compound, symmetry, system, method, remark, result
the reaction MoBr4* + AlH2* → AlH2Br* + MoBr3* on Mo(110), -, -, harmonic transition-state theory on optB88-vdW//rev-vdW-DF2, "the same calculation in rev-vdW-DF2 missed its lab check on barriers; the barrier may be far too high, as the path may not begin at the reactant's lowest pose; only an estimate, as no saddle converged; a reactant or product has no intact minimum", "log10 of the forward rate constant in s⁻¹ (200 °C, per site at unit coverages) 8.4; log10 of the forward rate constant in s⁻¹ (300 °C, per site at unit coverages) 9.0; log10 of the forward rate constant in s⁻¹ (400 °C, per site at unit coverages) 9.5"
"aminated monoclinic HfO2(001), with 3.8 bridging NH2 and 3.8 bridging OH per nm²", -, "reaction N-H* + Hf(NMe2)4 → N-Hf(NMe2)3* + HNMe2 (first ligand exchange), 1.06 nm² cell", r²SCAN+rVV10, -, Bader charge of the reacting H atom at the transition state 0.47 e; Bader charge of the reacting Hf atom at the transition state 2.50 e
amorphous InGaZnO₄ with 6.9 OH/nm², -, "reaction O-H* + O-HfCl3* → (O)2HfCl2* + HCl (later ligand exchange; following O-H* + HfCl4 → O-HfCl3* + HCl; the grafted Hf is bonded to one O and one OH of the surface), 1.16 nm² cell", HSE06-D3(BJ)//r²SCAN+rVV10, r2SCAN+rVV10 missed its lab check on barriers; a higher saddle may lie on the way; no saddle was found; one patch of a glass that a learned potential made, activation barrier 1.56 eV
"monolayer MoS2, with one top S in 16 missing", -, "etch step SOCl2(g) → Cl (on 3 Mo) + SOCl (near the surface, with no covalent bond to it) (SOCl2 breaking its S-Cl bond), 1.40 nm² cell", rev-vdW-DF2//r²SCAN+rVV10, not checked against measurements, adsorption energy before reaction (negative if bound) -0.40 eV
α-cristobalite SiO2(101) with 4.9 single silanols per nm², -, "C atom (in C8H23HfN4; bonded to 2 H, N and C; one of 2 alike) of the adsorbed product of the step O-Hf(NEtMe)3* + Me2NNH2 → O-Hf(NEtMe)2(NHNMe2)* + HNEtMe (earlier: Hf(NEtMe)4 binds at O-H and loses NEtMe as HNEtMe), coverage 0.61 per nm²", r²SCAN ΔSCF on r²SCAN+rVV10 geometries, not checked against measurements; the product may have lower forms, "core-level C 1s binding-energy shift (relative to C bonded to 2 H, N and C in gaseous Hf(NEtMe)4) -0.32 eV; initial-state part of the C 1s shift (relative to C bonded to 2 H, N and C in gaseous Hf(NEtMe)4) 0.31 eV; final-state (screening) part of the C 1s shift (relative to C bonded to 2 H, N and C in gaseous Hf(NEtMe)4) -0.63 eV"
amorphous Al₂O₃ with 7.2 OH/nm², -, "reaction SiH4 → SiH3* + H*, 1.11 nm² cell", r²SCAN+rVV10, one patch of a glass that a learned potential made; the slab has a lower form, Bader charge of the reacting O atom at the transition state -1.60 e; Bader charge of the reacting Al atom at the transition state 2.57 e; Bader charge of the reacting Si atom at the transition state 2.89 e; Bader charge of the reacting H atom at the transition state -0.76 e
the aqueous cleavage of the Si-Si bond of Si(SiH3)2(OH)-SiH3 (a cluster model of silicon) by HF, -, "1 further explicit water, etchant at 1 mol/L, associative path", DLPNO-CCSD(T)/CBS//B3LYP-D4 plus ωB97M-V/SMD solvation, this method missed its lab check; a lower path may exist, "Gibbs energy barrier at 25 °C (largest rise from the reactants or any minimum reached first) 151.2 kJ/mol; log10 of the Eyring rate per bond in s⁻¹ (25 °C, 1 mol/L of etchant) -13.7"
copper dialuminide, "I4/mcm, no. 140", "isolated [100] wire in vacuum, 1 nm in diameter,, 33 atoms per repeat, as Al22Cu11", r2SCAN, -, share of the bulk's bonds lost in the ideal cut (bonds of up to 3.06 Å) 26 %; share of undercoordinated atoms in the ideal cut 64 %